| formula | space group | lab value | method | theoretical electronic band gap Eg with SOC included [eV] |
|---|---|---|---|---|
| Sr2RhIr3Sn4 | P-4m2 | - | r2SCAN | 0.00 |
| AmCm4O10 | R-3m | - | r2SCAN | 0.00 |
| FeIr3 | I4/mmm | - | r2SCAN | 0.00 |
| Sr4Fe3ReO12 | Im-3m | - | HSE06 | 1.32 |
| Mg2Rh3Sn | P-3m1 | - | r2SCAN | 0.00 |
| As2Te | P-3m1 | - | HSE06 | 0.00 |
| VFeCoIr | Pmmm | - | r2SCAN | 0.00 |
| Y6Zn5Sn | Immm | - | r2SCAN | 0.00 |
| Sr2Rh4Sb3As | P-4m2 | - | r2SCAN | 0.00 |
| Ca3InP | C2/m | - | HSE06 | 0.00 |
| Ca2PaPuAs4 | P2/m | - | r²SCAN+rVV10 | 0.00 |
| AuGa2 | Fm-3m | band gap 0 eV (CaF2 type, a metal, no gap) | r2SCAN | 0.00 |